Relaxed structures from a DFT study of interstitial H in amorphous Ga-Sn-Zn oxide (Ga:Sn:Zn = 1:2:4)

They can include metastable forms and reference structures, such as a clean host or a free molecule. Learned potentials proposed many of the starting structures, and made any amorphous part.

A periodic cell (Ga10HO95Sn20Zn40, charge -1), relaxed in r2SCAN:
166
Lattice="12.7073 0 0 0 12.7073 0 0 0 12.7073" pbc="T T T"
O 9.421 3.484 0.046
O 2.99 4.033 0.034
O 7.469 1.431 0.253
O 2.928 12.225 0.264
O 10.68 6.025 0.412
Sn 1.162 3.287 0.53
O 9.454 11.496 0.464
O 5.933 4.079 0.617
Ga 3.173 8.596 0.599
Zn 4.41 2.829 0.664
Sn 8.788 6.54 0.674
O 9.857 8.801 0.651
Sn 8.121 9.928 0.778
O 7.252 7.912 0.928
Zn 0.454 8.089 0.946
O 6.467 10.998 1.073
Zn 10.621 2.281 1.227
Sn 7.792 3.158 1.28
O 1.714 9.642 1.367
Ga 11.067 11.671 1.419
O 0.901 5.075 1.485
O 4.931 1.032 1.58
O 12.439 2.506 1.754
O 3.442 7.225 1.83
O 2.468 2.298 1.885
O 8.171 5.039 1.862
Zn 11.815 5.604 1.958
Sn 3.087 0.336 2.115
O 10.883 0.458 2.431
O 12.123 7.54 2.396
Zn 5.557 4.638 2.537
Zn 5.285 10.673 2.512
O 11.61 10.387 2.593
O 1.103 12.523 2.619
O 9.319 2.682 2.65
Zn 2.136 5.943 2.701
Sn 10.462 8.694 2.716
O 9.199 7.103 2.775
O 8.594 9.785 2.801
O 6.526 2.955 2.898
Ga 1.523 10.689 2.947
O 3.391 11.17 2.929
Zn 7.401 7.873 2.952
Ga 12.571 1.202 3.144
O 7.841 0.273 3.215
O 3.658 4.641 3.242
Zn 4.647 7.362 3.246
Sn 5.94 1.104 3.401
Zn 9.333 5.138 3.502
O 6.225 6.213 3.46
O 5.859 9.01 3.457
Sn 2.769 3.003 3.836
O 11.297 5.162 3.818
Sn 9.478 1.103 3.939
O 3.727 1.226 3.904
Zn 7.888 11.174 4.007
O 5.701 11.889 4.04
O 0.9 2.42 4.286
O 1.395 6.599 4.347
O 1.263 9.847 4.525
O 11.298 1.65 4.638
Zn 12.223 7.055 4.596
Zn 11.79 3.559 4.735
O 11.002 8.677 4.673
H 12.256 12.057 4.69
Zn 11.38 10.592 4.767
Zn 2.254 8.167 4.941
O 4.166 7.714 5.101
Zn 4.084 11.8 5.073
O 8.407 4.922 5.18
Ga 6.784 5.695 5.172
O 9.632 11.853 5.187
O 5.805 1.801 5.308
Sn 5.861 9.051 5.478
O 8.728 1.927 5.595
O 7.571 10.122 5.639
O 2.33 12.292 5.629
Zn 1.657 1.358 5.948
O 2.821 3.044 5.932
O 6.884 7.4 5.983
O 5.421 4.876 6.065
Zn 11.454 0.156 6.211
Zn 4.101 6.231 6.341
O 4.579 10.276 6.299
Zn 4.7 3.102 6.354
Sn 1.407 10.712 6.442
Zn 9.125 3.716 6.489
O 11.078 3.927 6.592
Sn 7.126 1.579 6.754
O 12.37 6.929 6.793
O 2.142 8.865 6.815
O 12.164 10.952 6.84
Sn 8.651 11.137 7.032
O 0.162 1.226 7.151
O 7.082 12.453 7.351
Zn 2.05 3.908 7.632
Ga 11.497 5.463 7.57
O 2.677 5.719 7.555
Zn 1.381 7.239 7.62
O 5.651 2.392 7.909
Zn 6.71 7.001 7.87
Zn 11.121 8.164 7.852
Zn 3.87 9.129 7.855
O 9.95 9.718 7.937
O 10.096 12.448 7.866
O 8.246 2.739 8.016
Zn 11.977 2.673 8.008
O 4.801 7.354 8.004
O 10.079 6.488 8.09
O 1.872 11.376 8.218
O 0.13 4.452 8.464
O 7.472 5.303 8.552
O 7.597 10.485 8.669
Zn 1.354 0.641 8.803
Ga 6.552 3.739 8.848
Sn 11.459 11.019 8.834
O 2.175 2.488 8.865
Zn 9.315 1.235 8.956
Zn 6.023 11.497 9.009
O 12.427 9.195 9.078
O 4.484 10.316 9.243
O 4.801 4.502 9.277
O 2.451 7.811 9.297
O 7.586 7.805 9.333
Sn 3.8 6.246 9.386
O 10.814 2.341 9.465
Ga 2.887 11.035 9.71
O 12.499 12.462 9.73
Sn 8.838 6.239 9.76
Sn 8.675 9.4 9.907
Zn 3.521 3.198 10.042
O 2.825 0.095 10.067
Ga 0.609 4.915 10.21
O 0.013 6.635 10.22
O 8.208 0.721 10.421
O 2.433 5.052 10.378
O 10.317 5.053 10.377
O 10.155 10.728 10.438
Sn 0.977 8.41 10.54
O 6.791 3.28 10.639
O 9.83 7.858 10.599
O 5.685 12.3 10.801
O 1.932 10.129 11.016
Sn 6.461 1.385 11.218
Sn 10.621 3.286 11.192
O 4.804 6.473 11.267
Zn 12.407 0.487 11.49
O 4.407 2.014 11.485
Zn 11.257 6.84 11.483
O 7.422 9.638 11.544
O 12.572 3.916 11.608
Zn 6.132 4.943 11.566
O 7.787 6.091 11.627
Ga 2.948 0.833 11.665
Zn 6.092 7.933 11.927
O 1.301 1.612 12.037
O 12.31 8.618 12.015
Zn 10.949 9.948 12
Zn 5.569 10.862 12.035
Zn 9.102 0.35 12.083
O 10.815 1.402 12.108
Zn 3.027 5.849 12.261
O 2.003 7.526 12.29
O 4.656 9.223 12.527
Zn 1.375 11.042 12.632
O 12.222 11.549 12.681

A periodic cell (Ga10HO95Sn20Zn40, charge -1), relaxed in HSE06:
166
Lattice="12.7073 0 0 0 12.7073 0 0 0 12.7073" pbc="T T T"
O 9.408 3.473 0.037
O 2.972 4.028 0.037
O 7.449 1.446 0.244
O 2.908 12.248 0.28
O 10.659 6.038 0.413
Sn 1.159 3.281 0.535
O 9.442 11.51 0.464
O 5.937 4.073 0.624
Ga 3.179 8.586 0.605
O 9.873 8.835 0.647
Zn 4.407 2.831 0.657
Sn 8.772 6.508 0.671
Sn 8.139 9.927 0.767
O 7.277 7.906 0.908
Zn 0.461 8.123 0.948
O 6.482 10.97 1.07
Zn 10.624 2.273 1.222
Sn 7.789 3.15 1.28
O 1.732 9.652 1.379
Ga 11.052 11.669 1.418
O 0.899 5.053 1.498
O 4.931 1.026 1.6
O 12.444 2.491 1.746
O 2.469 2.292 1.883
O 8.173 5.023 1.864
Zn 11.819 5.615 1.948
O 3.44 7.242 1.856
Sn 3.093 0.344 2.124
O 10.887 0.45 2.436
O 12.116 7.548 2.374
Zn 5.31 10.685 2.525
O 9.306 2.65 2.625
Zn 5.566 4.629 2.553
O 11.569 10.389 2.596
O 1.119 12.526 2.638
Zn 2.14 5.936 2.706
O 9.198 7.105 2.746
Sn 10.459 8.688 2.695
O 8.591 9.771 2.788
O 6.527 2.937 2.887
Zn 7.403 7.887 2.928
O 3.408 11.185 2.921
Ga 1.561 10.703 2.959
Ga 12.572 1.198 3.14
O 7.846 0.266 3.239
O 3.652 4.616 3.24
Zn 4.656 7.367 3.263
Sn 5.949 1.097 3.401
Zn 9.331 5.177 3.514
O 6.232 6.218 3.46
O 5.868 9.014 3.471
Sn 2.764 2.99 3.83
O 11.291 5.16 3.806
Sn 9.481 1.106 3.932
O 3.725 1.234 3.903
Zn 7.93 11.162 4.018
O 5.701 11.9 4.046
O 0.903 2.421 4.277
O 1.393 6.624 4.339
O 1.28 9.866 4.531
O 11.294 1.653 4.619
Zn 12.218 7.058 4.583
O 10.993 8.665 4.644
Zn 11.795 3.562 4.73
H 12.278 12.055 4.702
Zn 11.366 10.585 4.751
Zn 2.262 8.18 4.946
O 4.175 7.727 5.112
Zn 4.1 11.799 5.098
O 8.404 4.939 5.184
Ga 6.786 5.713 5.174
O 9.635 11.849 5.199
O 5.82 1.794 5.296
Sn 5.88 9.055 5.478
O 8.725 1.929 5.576
O 7.581 10.124 5.655
O 2.341 12.285 5.65
Zn 1.656 1.356 5.943
O 2.825 3.045 5.915
O 5.423 4.885 6.047
O 6.871 7.407 6
Zn 11.459 0.147 6.213
Zn 4.711 3.105 6.324
O 4.611 10.265 6.304
Zn 4.112 6.239 6.352
Sn 1.402 10.719 6.447
Zn 9.132 3.712 6.473
O 11.084 3.933 6.589
Sn 7.133 1.578 6.739
O 12.367 6.929 6.807
O 2.14 8.883 6.82
O 12.171 10.945 6.852
Sn 8.659 11.139 7.042
O 0.156 1.236 7.146
O 7.113 12.465 7.349
Zn 2.052 3.91 7.623
Ga 11.501 5.462 7.57
O 2.675 5.724 7.553
Zn 1.383 7.248 7.62
O 5.662 2.396 7.878
Zn 6.699 6.996 7.889
Zn 11.114 8.156 7.875
Zn 3.878 9.13 7.853
O 9.951 9.723 7.935
O 10.094 12.437 7.873
O 8.239 2.737 7.993
Zn 11.97 2.676 8.018
O 4.792 7.349 8.026
O 10.082 6.473 8.105
O 1.874 11.377 8.216
O 0.124 4.454 8.473
O 7.464 5.304 8.584
O 7.611 10.494 8.676
Zn 1.347 0.632 8.803
O 2.177 2.48 8.845
Ga 6.542 3.736 8.835
Sn 11.456 11.011 8.831
Zn 9.307 1.238 8.96
Zn 6.025 11.488 9.018
O 12.425 9.197 9.092
O 4.782 4.497 9.245
O 4.47 10.327 9.239
O 2.441 7.792 9.309
O 7.602 7.809 9.329
Sn 3.787 6.232 9.381
O 10.794 2.361 9.473
Ga 2.875 11.035 9.712
O 12.482 12.452 9.726
Sn 8.838 6.242 9.763
Sn 8.676 9.4 9.906
Zn 3.523 3.183 10.021
O 2.803 0.086 10.087
Ga 0.602 4.915 10.216
O 0.018 6.634 10.245
O 8.192 0.735 10.426
O 2.426 5.044 10.37
O 10.296 5.056 10.397
O 10.159 10.71 10.425
Sn 0.979 8.405 10.543
O 6.747 3.264 10.622
O 9.823 7.86 10.587
O 5.691 12.304 10.808
O 1.926 10.121 11.014
Sn 6.451 1.383 11.218
Sn 10.619 3.297 11.197
O 4.797 6.455 11.25
Zn 12.394 0.484 11.489
O 4.398 2.002 11.487
Zn 11.246 6.858 11.486
O 7.438 9.639 11.542
O 12.564 3.914 11.611
Zn 6.137 4.933 11.569
O 7.788 6.086 11.626
Ga 2.931 0.838 11.674
Zn 6.086 7.929 11.927
O 1.29 1.624 12.033
O 12.321 8.621 12.01
Zn 10.964 9.958 11.992
Zn 5.588 10.853 12.038
Zn 9.089 0.368 12.086
O 10.806 1.413 12.099
Zn 3.02 5.84 12.238
O 2.01 7.529 12.296
O 4.656 9.213 12.525
Zn 1.378 11.036 12.636
O 12.22 11.55 12.691

A periodic cell (Ga10O95Sn20Zn40), relaxed in r2SCAN:
165
Lattice="12.7073 0 0 0 12.7073 0 0 0 12.7073" pbc="T T T"
O 3.01 4.009 0.001
O 12.214 11.54 0.05
O 9.421 3.503 0.073
O 7.469 1.418 0.273
O 2.899 12.233 0.288
O 10.693 6.035 0.417
Sn 1.176 3.299 0.517
O 9.46 11.52 0.523
O 5.94 4.069 0.624
Ga 3.159 8.602 0.62
Zn 4.424 2.815 0.675
Sn 8.782 6.467 0.683
O 9.924 8.878 0.683
Sn 8.148 9.929 0.821
O 7.295 7.896 0.928
Zn 0.458 8.05 0.9
O 6.495 11.004 1.116
Zn 10.617 2.291 1.241
Sn 7.792 3.136 1.297
O 1.689 9.642 1.372
O 0.93 5.103 1.452
Ga 11.061 11.64 1.51
O 4.928 1.022 1.591
O 12.437 2.561 1.751
O 3.443 7.222 1.836
O 2.449 2.298 1.906
O 8.159 5.006 1.901
Zn 11.837 5.598 1.963
Sn 3.082 0.341 2.137
O 10.918 0.487 2.439
O 12.158 7.546 2.384
Zn 5.581 4.64 2.541
Zn 5.261 10.645 2.503
O 9.337 2.673 2.692
Zn 2.143 5.943 2.709
O 9.224 7.069 2.745
Sn 10.488 8.665 2.724
O 1.091 12.529 2.713
O 8.591 9.743 2.845
O 11.55 10.442 2.811
O 6.532 2.94 2.909
O 3.381 11.17 2.934
Zn 7.425 7.858 2.962
Ga 1.52 10.673 2.95
Ga 12.61 1.263 3.106
O 3.676 4.644 3.236
O 7.865 0.258 3.259
Zn 4.654 7.35 3.252
Sn 5.952 1.092 3.405
Zn 9.356 5.109 3.521
O 6.24 6.215 3.472
O 5.864 9 3.459
O 11.324 5.106 3.819
O 3.74 1.238 3.918
Sn 2.786 3.018 3.85
Sn 9.518 1.077 3.954
Zn 7.828 11.152 3.992
O 5.704 11.877 4.026
O 0.902 2.463 4.297
O 1.403 6.567 4.364
O 1.256 9.848 4.529
Zn 12.221 6.953 4.624
O 11.378 1.509 4.696
O 10.94 8.495 4.699
Zn 11.848 3.52 4.783
Zn 2.239 8.153 4.943
Zn 11.128 10.369 5.011
O 4.161 7.71 5.105
Zn 4.091 11.807 5.07
O 8.414 4.898 5.192
Ga 6.799 5.694 5.183
O 9.715 11.818 5.218
O 5.843 1.79 5.315
Sn 5.856 9.045 5.477
O 7.564 10.14 5.65
O 2.338 12.317 5.633
O 8.809 1.864 5.651
O 2.838 3.046 5.949
Zn 1.675 1.378 5.982
O 6.893 7.405 5.99
O 5.432 4.878 6.072
Zn 4.726 3.099 6.343
O 4.567 10.276 6.283
Zn 11.34 0.319 6.376
Zn 4.112 6.23 6.351
Sn 1.432 10.721 6.418
Zn 9.139 3.711 6.507
O 11.094 3.916 6.601
O 12.173 11.137 6.553
Sn 7.149 1.581 6.772
O 12.378 6.916 6.802
O 2.132 8.867 6.811
Sn 8.643 11.144 7.045
O 0.186 1.279 7.196
O 7.091 12.454 7.381
Ga 11.496 5.464 7.582
O 2.7 5.719 7.579
Zn 1.392 7.224 7.616
Zn 2.084 3.911 7.666
Zn 3.866 9.117 7.845
O 10.05 9.789 7.792
O 5.664 2.406 7.909
Zn 6.72 7.002 7.876
Zn 11.11 8.152 7.853
O 10.084 12.483 7.907
O 8.26 2.742 8.033
O 4.812 7.359 8.016
Zn 12.004 2.715 8.076
O 10.074 6.491 8.097
O 1.757 11.371 8.23
O 0.14 4.48 8.479
O 7.473 5.299 8.559
O 7.632 10.466 8.688
Zn 1.329 0.678 8.843
Sn 11.444 11.038 8.816
O 2.166 2.524 8.931
Ga 6.547 3.741 8.869
Zn 9.301 1.27 9.018
O 12.434 9.237 9.001
Zn 6.035 11.478 9.026
O 4.458 10.345 9.2
O 2.459 7.834 9.288
O 4.817 4.517 9.364
Sn 3.812 6.268 9.412
O 7.581 7.799 9.354
O 10.818 2.354 9.499
Ga 2.86 11.048 9.676
O 12.462 12.468 9.749
Sn 8.834 6.228 9.774
Sn 8.636 9.386 9.988
O 2.804 0.099 10.063
Zn 3.5 3.237 10.128
Ga 0.607 4.955 10.221
O 12.705 6.674 10.194
O 2.426 5.104 10.403
O 10.334 5.065 10.384
O 10.154 10.694 10.416
O 8.207 0.684 10.455
Sn 0.976 8.436 10.51
O 9.816 7.853 10.617
O 6.807 3.255 10.65
O 5.68 12.281 10.814
O 1.921 10.15 11.001
Sn 6.458 1.367 11.231
Sn 10.632 3.308 11.22
O 4.801 6.498 11.306
Zn 12.389 0.475 11.53
O 4.408 1.989 11.506
Zn 11.259 6.868 11.491
O 12.585 3.939 11.615
Zn 6.114 4.929 11.562
O 7.795 6.041 11.634
O 7.41 9.653 11.594
Ga 2.939 0.822 11.67
O 1.288 1.604 12.047
Zn 6.06 7.934 12.004
O 12.315 8.644 11.983
Zn 10.968 9.999 12.016
Zn 9.102 0.361 12.131
O 10.812 1.419 12.13
Zn 5.586 10.881 12.085
Zn 3.024 5.856 12.294
O 2.002 7.543 12.285
O 4.658 9.253 12.6
Zn 1.371 11.032 12.632

A periodic cell (Ga10HO95Sn20Zn40, charge +1), relaxed in r2SCAN:
166
Lattice="12.7073 0 0 0 12.7073 0 0 0 12.7073" pbc="T T T"
O 3.034 4.055 0.043
O 9.458 3.494 0.072
O 7.519 1.43 0.263
O 12.562 12.058 0.274
O 2.875 12.245 0.261
O 9.546 11.407 0.354
Sn 1.205 3.308 0.521
O 10.692 6.014 0.459
O 5.98 4.081 0.624
Ga 3.167 8.585 0.645
O 9.8 8.68 0.645
Zn 4.444 2.838 0.663
Sn 8.801 6.57 0.722
Sn 8.129 9.916 0.829
Zn 0.402 8.182 0.929
H 0.353 12.61 0.911
O 7.232 7.917 0.985
O 6.517 11.032 1.117
Zn 10.627 2.243 1.22
Sn 7.83 3.166 1.295
O 1.753 9.648 1.375
Ga 11.045 11.602 1.407
O 0.929 5.043 1.525
O 4.954 1.033 1.559
O 12.46 2.453 1.686
O 3.481 7.177 1.812
O 2.47 2.283 1.883
O 8.219 5.042 1.897
Zn 11.852 5.58 1.982
Sn 3.115 0.329 2.111
O 10.899 0.39 2.447
O 12.151 7.511 2.371
O 11.791 10.286 2.387
Zn 5.584 4.624 2.543
Zn 5.244 10.637 2.48
O 9.371 2.655 2.67
Zn 2.167 5.934 2.716
Sn 10.542 8.708 2.744
O 1.091 12.552 2.671
O 9.229 7.135 2.81
O 8.74 9.87 2.799
O 6.569 2.945 2.899
Ga 1.445 10.678 2.92
O 3.367 11.172 2.927
Zn 7.421 7.818 3.006
Ga 12.596 1.252 3.123
O 3.696 4.634 3.246
Zn 4.675 7.347 3.239
O 7.88 0.254 3.254
Sn 5.969 1.101 3.382
O 5.914 9.012 3.448
Zn 9.373 5.161 3.534
O 6.245 6.194 3.478
Sn 2.793 3.005 3.825
O 11.334 5.119 3.846
Sn 9.529 1.069 3.934
O 3.769 1.237 3.891
Zn 7.808 11.155 3.974
O 5.71 11.883 3.99
O 0.902 2.479 4.273
O 1.433 6.58 4.367
O 1.267 9.86 4.519
Zn 12.252 6.93 4.63
O 11.383 1.51 4.671
O 11.003 8.503 4.687
Zn 11.866 3.523 4.781
Zn 2.257 8.182 4.921
Zn 4.07 11.824 5.005
O 4.177 7.725 5.083
O 8.43 4.905 5.198
Ga 6.809 5.691 5.191
O 5.861 1.81 5.293
O 9.757 11.799 5.303
Sn 5.857 9.066 5.467
Zn 10.941 10.121 5.589
O 7.561 10.168 5.636
O 2.311 12.348 5.56
O 8.836 1.839 5.651
O 2.844 3.043 5.923
Zn 1.662 1.395 5.966
O 6.903 7.423 5.972
O 5.446 4.892 6.097
O 4.545 10.298 6.232
Zn 4.729 3.109 6.32
Zn 4.111 6.242 6.323
Zn 11.324 0.311 6.362
Sn 1.478 10.739 6.387
Zn 9.163 3.697 6.484
O 11.116 3.914 6.601
O 12.236 11.167 6.68
Sn 7.153 1.611 6.757
O 12.37 6.938 6.815
O 2.148 8.878 6.805
Sn 8.618 11.202 7.038
O 0.173 1.281 7.176
O 7.077 12.494 7.405
Zn 2.108 3.923 7.633
Ga 11.495 5.472 7.553
O 2.708 5.724 7.552
Zn 1.405 7.232 7.583
O 10.136 9.808 7.56
Zn 6.701 6.99 7.847
Zn 3.89 9.14 7.814
O 5.666 2.417 7.894
O 10.083 12.486 7.947
O 8.274 2.761 8.019
O 4.808 7.372 8.009
Zn 11.124 8.126 8.017
Zn 12.065 2.738 8.08
O 10.082 6.488 8.14
O 1.89 11.415 8.17
O 0.131 4.535 8.502
O 7.458 5.308 8.559
O 7.632 10.453 8.637
Zn 1.39 0.658 8.775
Sn 11.46 11.048 8.79
O 2.143 2.537 8.893
Ga 6.527 3.752 8.865
Zn 9.311 1.305 9
O 12.426 9.235 9.048
Zn 6.069 11.553 9.009
O 4.554 10.349 9.156
O 4.803 4.516 9.337
O 2.424 7.791 9.276
O 7.603 7.787 9.319
Sn 3.812 6.268 9.397
O 10.873 2.335 9.499
Ga 2.976 11.094 9.622
O 12.545 12.412 9.736
Sn 8.804 6.218 9.775
O 2.867 0.139 10.027
Sn 8.544 9.388 9.987
Zn 3.495 3.226 10.095
Ga 0.637 4.973 10.231
O 10.13 10.618 10.338
O 8.204 0.7 10.423
O 10.295 5.039 10.381
O 2.444 5.095 10.41
O 0.006 6.71 10.352
Sn 1.018 8.47 10.541
O 6.824 3.288 10.647
O 9.882 7.887 10.619
O 5.706 12.299 10.825
O 2.096 10.132 10.917
Sn 6.476 1.396 11.241
Sn 10.634 3.278 11.217
O 4.813 6.504 11.297
Zn 12.451 0.673 11.351
O 4.43 2.02 11.492
Zn 11.202 6.537 11.452
O 12.564 3.975 11.622
Zn 6.148 4.957 11.578
O 7.377 9.63 11.603
Ga 2.977 0.829 11.652
O 7.827 6.105 11.652
Zn 10.734 9.445 11.783
O 1.352 1.701 11.953
Zn 9.108 0.328 12.08
O 10.813 1.386 12.088
Zn 6.012 7.932 12.062
O 12.552 9.154 12.061
Zn 5.563 10.907 12.099
Zn 3.045 5.885 12.302
O 1.984 7.559 12.298
Zn 1.407 10.886 12.513
O 4.664 9.28 12.657

A periodic cell (Ga10HO95Sn20Zn40, charge +1), relaxed in HSE06:
166
Lattice="12.7073 0 0 0 12.7073 0 0 0 12.7073" pbc="T T T"
O 9.468 3.466 0.051
O 3.01 4.064 0.059
O 7.51 1.454 0.24
O 9.507 11.404 0.335
O 12.576 12.041 0.295
O 2.923 12.291 0.273
Sn 1.202 3.296 0.529
O 10.666 6.022 0.46
Zn 4.451 2.866 0.631
O 5.995 4.083 0.621
Ga 3.126 8.557 0.643
O 9.731 8.643 0.624
Sn 8.787 6.579 0.699
Sn 8.111 9.904 0.797
H 0.344 12.588 0.947
O 7.195 7.901 0.951
O 6.524 11.029 1.093
Zn 10.643 2.225 1.198
Zn 0.141 8.627 1.201
Sn 7.842 3.17 1.276
O 1.786 9.71 1.413
Ga 11.011 11.586 1.366
O 4.987 1.067 1.573
O 0.901 4.98 1.57
O 12.475 2.385 1.664
O 2.479 2.292 1.884
O 8.229 5.038 1.864
O 3.443 7.207 1.855
Zn 11.848 5.605 1.959
Sn 3.164 0.383 2.11
O 11.681 10.152 2.218
O 10.921 0.323 2.472
Zn 5.582 4.602 2.548
O 12.039 7.506 2.45
Zn 5.323 10.658 2.512
O 9.383 2.623 2.628
Zn 2.141 5.937 2.698
O 1.145 12.55 2.677
O 9.142 7.127 2.816
Sn 10.408 8.685 2.805
O 8.692 9.876 2.776
O 6.606 2.945 2.888
Zn 7.327 7.779 2.948
O 3.467 11.242 2.925
Ga 1.658 10.743 2.985
Ga 12.612 1.225 3.12
O 3.685 4.625 3.242
O 7.905 0.255 3.259
Zn 4.633 7.336 3.282
Sn 6.005 1.115 3.382
Zn 9.357 5.171 3.526
O 6.209 6.178 3.486
O 5.891 9.009 3.469
Sn 2.788 3.01 3.824
O 11.311 5.106 3.829
Sn 9.546 1.08 3.914
O 3.791 1.27 3.886
Zn 7.86 11.166 4.021
O 5.753 11.915 4.018
O 0.91 2.468 4.26
O 1.412 6.608 4.349
O 1.298 9.89 4.516
Zn 12.225 6.942 4.592
O 11.39 1.495 4.65
O 10.944 8.518 4.712
Zn 11.872 3.521 4.759
Zn 2.249 8.177 4.949
O 4.176 7.739 5.119
Zn 4.142 11.855 5.072
O 8.417 4.9 5.187
Ga 6.805 5.691 5.19
O 5.893 1.812 5.284
O 9.742 11.775 5.332
Sn 5.876 9.057 5.474
O 8.845 1.835 5.625
O 2.345 12.34 5.564
Zn 10.925 10.106 5.652
O 7.57 10.155 5.665
O 2.851 3.046 5.906
Zn 1.671 1.394 5.963
O 6.89 7.413 5.979
O 5.449 4.888 6.091
O 4.589 10.29 6.248
Zn 4.742 3.1 6.308
Zn 4.126 6.241 6.344
Zn 11.32 0.287 6.368
Sn 1.484 10.754 6.394
Zn 9.178 3.695 6.462
O 11.131 3.919 6.587
Sn 7.176 1.603 6.744
O 12.249 11.146 6.699
O 12.372 6.95 6.829
O 2.146 8.907 6.814
Sn 8.622 11.194 7.065
O 0.165 1.277 7.156
O 7.1 12.498 7.4
Ga 11.515 5.472 7.538
O 2.697 5.743 7.546
Zn 2.1 3.939 7.612
Zn 1.397 7.262 7.611
O 10.14 9.802 7.599
Zn 3.901 9.141 7.822
O 5.689 2.402 7.873
Zn 6.7 6.975 7.859
O 8.284 2.753 7.988
O 4.812 7.373 8.027
O 10.088 12.463 7.961
Zn 12.057 2.734 8.069
O 10.1 6.462 8.146
Zn 11.136 8.109 8.084
O 1.906 11.435 8.16
O 0.134 4.525 8.499
O 7.469 5.299 8.574
O 7.636 10.462 8.658
Zn 1.379 0.651 8.77
O 2.158 2.516 8.836
Ga 6.518 3.754 8.841
Sn 11.459 11.026 8.818
Zn 9.313 1.303 8.994
Zn 6.065 11.551 9.025
O 12.43 9.232 9.107
O 4.783 4.516 9.247
O 4.534 10.364 9.166
O 2.421 7.786 9.288
O 7.647 7.779 9.292
Sn 3.801 6.261 9.381
O 10.866 2.345 9.495
Ga 2.953 11.093 9.628
O 12.527 12.409 9.733
Sn 8.826 6.208 9.764
O 2.841 0.131 10.049
Zn 3.518 3.205 10.018
Sn 8.541 9.377 9.986
Ga 0.642 4.962 10.227
O 10.12 10.594 10.346
O 8.187 0.718 10.411
O 10.299 5.029 10.389
O 2.453 5.06 10.375
O 0.025 6.694 10.367
O 6.787 3.286 10.621
O 9.894 7.878 10.591
Sn 1.047 8.436 10.609
O 5.704 12.319 10.834
O 2.062 10.146 10.919
Sn 6.474 1.408 11.23
Sn 10.648 3.273 11.209
O 4.84 6.477 11.254
Zn 12.458 0.652 11.366
O 4.43 2.034 11.472
Zn 11.213 6.518 11.458
Ga 2.98 0.857 11.647
O 12.569 3.961 11.618
Zn 6.191 4.966 11.578
O 7.866 6.089 11.633
O 7.363 9.615 11.584
Zn 10.73 9.385 11.765
O 1.353 1.704 11.958
Zn 9.091 0.332 12.061
O 10.811 1.373 12.072
Zn 5.947 7.958 12.054
O 12.542 9.112 12.09
Zn 5.528 10.918 12.106
Zn 3.055 5.866 12.243
O 2.092 7.551 12.208
Zn 1.486 10.945 12.527
O 4.622 9.294 12.674
